Calculated properties

Compound; Case; Theory; Remark; Quadrupole coupling C_Q of ¹⁷O [MHz]; Field-gradient asymmetry η
amorphous InGaZnO4 of low density (5.53 g/cm³); "O atom (bonded to 2 In, 1 Ga and 1 Zn; 3.95 Å from the defect) at an O vacancy (charge 0; the missing O was bonded to 1 In, 1 Ga and 2 Zn; nearest metals In at 1.9 Å, Zn at 2.0 Å, Zn at 2.2 Å, Ga at 2.3 Å and Zn at 3.6 Å)"; r²SCAN; "such values missed their lab check; a learned potential made the glass"; 3.40; 0.30